DFT results

Crystal  Space group  System  Method  Result
GaCl  C2/m  sheet, 3 layers  HSE06+D3  me* 0.51 m_e
Mg4Cd4S2AsTe5  P1  close pair  PBEsol  pair association energy (negative favors association) -0.802 eV
NiCo2Ge2  Pmma  Ga-on-Co substitution (10-fold site), 1-in-12 replacement  PBEsol  energy of substitution 0.98 eV
TiSn3S2Se6  Cm  two-dimensional crystal, 1 layer thick  HSE06+D3  calculated lowest direct band-gap energy E_dir 1.416 eV
Sr2PdNi3Sn4  P-4m2  -  SOGGA11  DOS within ~0.4 eV of EF 0.621 states/eV per atom
TaRh7  Fm-3m  Fe substituting for Rh (next to 12 Rh), 1 in 28  r²SCAN+rVV10  DOS within ~0.4 eV of EF 0.952 states/eV per atom; spin polarization ratio near the Fermi energy -3.41 %; largest local magnetic moment (spin contribution) 3.346 Bohr magnetons
Pd2AuCu2  C2/m  (001) surface, 12.9 Å film  r2SCAN  surface energy 1.70 J/m2
BaTiS4  C2/c  (001) face, d_slab = 5.6 Å  r2SCAN  calculated bandgap energy 1.84 eV
TiO  Pm  N-on-O substitution (site 1 of 9), 1-in-18 replacement  MACE-MPA-0 (machine-learned potential)  energy of substitution 2.09 eV
Ni2Cu7  P-31m  (10-10) face, d_slab = 11.2 Å  r²SCAN+rVV10  DOS within ~0.2 eV of EF 0.636 states/eV per atom
Mg3In2Ga  -  (010) thin film, ~14 Å thick ({110} of the parent tetragonal lattice)  PBEsol  work function φ 3.88 eV
Ca2MgPd4Sb3  P-4m2  -  r²SCAN+SOC  DOS within ~0.4 eV of EF 0.445 states/eV per atom